Calculated properties

compound  space group  system  method  remark  result
AgCo2Mg6  P-3m1  -  DFT (r2SCAN)  -  compression modulus 55 GPa
BiScPb2O6  R-3  -  hybrid DFT (HSE06)  -  volume per atom 14.1 Å³/atom
TiTa2NiSi4  Pmm2  at 3 GPa  DFT-PBEsol  -  volume per atom 14.0 Å³/atom
PbSn3Pd8  Pm  -2% strain applied along the [100] axis  DFT (r2SCAN)  -  density of electronic states g(E) within roughly 0.4 eV on either side of the Fermi level 0.354 states/eV per atom
Zn2Au2Ba3P4  P-3m1  ε_biax = -1% in the (0001) plane  MACE-MPA-0 (machine-learned potential)  -  volume per atom 24.3 Å³/atom
RuAg2Co2  I4mm  -  DFT (r2SCAN)  doubtful: it relaxed to a cell whose proportions differ from the given one's by over 8%  formation energy 0.26 eV/atom
C23H25NO4  P-1  P = 1 GPa  HSE06+D3  -  theoretical band gap Eg 2.63 eV
GdSH  P4/nmm  P = 4 GPa  DFT (r2SCAN)  -  maximum atom-resolved spin moment 6.768 μ_B